Computed values

r2SCAN+rVV10 shifted to the HSE06 gap run on monoclinic Cs2AlBSe4 (C2) finished: refractive index at long wavelengths = 2.05, electronic permittivity = 4.20, refractive index at 589 nm = 2.12, birefringence at long wavelengths = 0.135, birefringence at 589 nm = 0.153, Abbe number = 21
r2SCAN+rVV10 shifted to the HSE06 gap run on K3Bi2ScSe6 (C2/m) finished: refractive index at long wavelengths = 2.80, electronic permittivity = 7.86, refractive index at 589 nm = 3.23, birefringence at long wavelengths = 0.357, birefringence at 589 nm = 0.639, onset of direct absorption at 1 per μm = 2.75 eV
r2SCAN+rVV10 shifted to the HSE06 gap run on orthorhombic TlZnPuS3 (Cmcm) finished: refractive index at long wavelengths = 2.38, electronic permittivity = 5.65, refractive index at 589 nm = 2.50, birefringence at long wavelengths = 0.164, birefringence at 589 nm = 0.233, onset of direct absorption at 1 per μm = 2.88 eV
r2SCAN+rVV10 shifted to the HSE06 gap run on triclinic C22H42 (P-1) finished: refractive index at long wavelengths = 1.63, electronic permittivity = 2.65, refractive index at 589 nm = 1.65, birefringence at long wavelengths = 0.102, birefringence at 589 nm = 0.115, Abbe number = 50
r2SCAN+U shifted to the HSE06 gap run on tetragonal CaAcMo2O8 (I-4) finished: refractive index at long wavelengths = 2.16, electronic permittivity = 4.68, refractive index at 589 nm = 2.16, birefringence at long wavelengths = 0.044, birefringence at 589 nm = 0.110, onset of direct absorption at 1 per μm = 1.46 eV
r2SCAN+rVV10 shifted to the HSE06 gap run on tetragonal ordered Mg0.2Hg0.4Cd0.4Se (I-4m2) finished: refractive index at long wavelengths = 2.70, electronic permittivity = 7.31, refractive index at 589 nm = 2.73, birefringence at long wavelengths = 0.048, birefringence at 589 nm = 0.153, onset of direct absorption at 1 per μm = 1.01 eV
r2SCAN+rVV10 shifted to the HSE06 gap run on monoclinic RbC6HO4Cl2·2H2O (P21/c) finished: refractive index at long wavelengths = 1.89, electronic permittivity = 3.57, refractive index at 589 nm = 2.37, birefringence at long wavelengths = 0.266, birefringence at 589 nm = 0.920, onset of direct absorption at 1 per μm = 2.02 eV
r2SCAN+rVV10 shifted to the HSE06 gap run on C6H6ONBr (P21) finished: refractive index at long wavelengths = 1.79, electronic permittivity = 3.21, refractive index at 589 nm = 1.83, birefringence at long wavelengths = 0.389, birefringence at 589 nm = 0.432, Abbe number = 26